Simulation summary

Task: estimate the MS0 result for InCu2Mg3 (P4/mmm, no. 123) (+1.5% equibiaxial strain in (001)) (remark: doubtful: the k-mesh, or the interpolation on it, may be too coarse).
Answer: ΔE vs. the undeformed cell -0.464 meV/atom and avg. in-plane stress (+ = tension) -0.054 GPa

Task: estimate the PBEsol result for InAu2Ag4 (Cm, no. 8).
Answer: volume per atom 17.3 Å3/atom

Task: estimate the r2SCAN result for IrAgNiCo (Pmm2, no. 25) ([010] axis strained uniaxially by +0.5%).
Answer: largest Ni–ligand distance in the first coordination shell 3.038 Å and average Poisson strain -0.171 %

Q: What does PBEsol give for Sr4GeSI2 (P2/m, no. 10)?
A: The E_form is -1.49 eV atom⁻¹.

Q: What does MACE-MPA-0 (machine-learned potential) give for Cu2Ni3Y (P6/mmm, no. 191) (-0.75% equibiaxial strain in (0001))?
A: The ΔE vs. the undeformed cell is 1.244 meV/atom and the avg. in-plane stress (+ = tension) is -1.898 GPa.

Q: What does PET-OMat-S (machine-learned potential) give for CuPt2As (Fm-3m, no. 225)?
A: The C11 is 176.5 GPa, the C12 is 178.2 GPa and the C44 is 49.26 GPa.

Q: What does PBEsol+SOC give for Fe2Gd (Fd-3m, no. 227) (remark: not the ground state)?
A: The density of states within about 0.2 eV of the Fermi energy is 1.162 states/eV per atom, the highest spin magnetic moment among all atomic sites is 6.587 Bohr magnetons and the maximum absolute local orbital moment is 0.036 Bohr magnetons.

Task: estimate the HSE06 result for Mg3BAsO3 (P63/mmc, no. 194).
Answer: theoretical VBM–CBM gap 1.51 eV

Q: What does HSE06 give for Al3In2P5 (I-4m2, no. 119) (at a pressure of 3 GPa)?
A: The relative volume variation is -3.357 %.

Q: What does SCAN give for LaPd5Al2 (I4/mmm)?
A: The density of states within about 0.2 eV of the Fermi energy is 0.287 states/eV per atom.

Q: What does PBEsol give for CdMgLi2P2 (P-4m2, no. 115)?
A: The volume per atom is 18.0 Å3/atom.

Q: What does vdW-DF2 give for Rh6TaW (P-6m2, no. 187)?
A: The theoretical VBM–CBM gap is 0.00 eV.